{"compound": "amorphous Ga-Zn-O with Ga:Zn = 5:1", "system": "Ga atom (bonded to 5 O at 1.87 to 2.05 Å), defect-free, quenched sample 3", "method": "r2SCAN", "remark": "such values missed their lab check; a learned potential made the glass", "quadrupole coupling C_Q of ⁷¹Ga [MHz]": 22.5, "field-gradient asymmetry η": 0.82}